Computed values

We ran r²SCAN on hafnium zirconium titanium silicide (HfZrTi2Si8) (Cm) (remark: doubtful: it includes the strain energy of another functional's geometry) and found that its excess enthalpy over a mechanical mixture of Amm2 ZrTiSi4 and Amm2 HfTiSi4 is 1.260 meV atom⁻¹. When the beta-CuCl (10-10) surface (9.9 Å thick) is calculated with GGA-PBE, the valence band maximum below the vacuum level is 5.4 eV. When a two-dimensional structure of InGaSeTe (P3m1) (1-layer) is calculated with HSE06@PBE (remark: doubtful), the electron affinity is 3.4 eV. When the rock salt CsI (001) surface (15.6 Å thick) is calculated with DFT-LDA, the electron affinity is 1.8 eV. When CsI (Pm-3m) is measured, the electron affinity is 0.1 eV. When a neutral Ag-on-C antisite defect (Ag_C) in potassium molybdenum silver carbide (KMo2AgC2) (P-6m2) (24-atom host supercell) is calculated with GGA-PBEsol, the average DOS within approximately ±0.4 eV of the Fermi level is 0.550 states/eV per atom. We ran revTPSS on a neutral vacant H site (Va_H) in lithium palladium hydride (Li2PdH4) (I4/mmm) (vs. pure elements, 28 atoms/cell) (remark: doubtful: it includes the strain energy of another functional's geometry) and found that its formation energy E_f is 1.1 eV. We ran PBE+D3(BJ) on SbAsP2 (P1) and found that its mean atomic volume is 21 Å^3/atom. When Ge3Si3N8 (R-3m) is calculated with GGA-PBEsol, the E_form is -0.6 eV/atom. When the (010) surface of brookite TiO2 (Pbca) (9.3 Å film) is calculated with GGA-PBE, the mean nearest-neighbour distance is 1.845 angstrom, the geometric slab thickness excluding atomic radii is 8.879 angstrom and the minimum atomic pair distance r_min is 1.788 angstrom. We ran PET-OMAD-S (machine-learned potential) on Hg5Se2Te3 (R3m) and found that its elastic modulus C44 is 10.26 GPa. When the (001) surface of α-MgH2 (P42/mnm) (9.0 Å film) is calculated with r²SCAN, the valence band maximum below the vacuum level is 5.8 eV. We ran GGA-PBE on a neutral vacant N site (Va_N) (site 3 of 3) in indium aluminum nitride (In2Al3N5) (R-3m) (vs. pure elements, 40 atoms/cell) (remark: doubtful) and found that its formation energy E_f is 4.2 eV.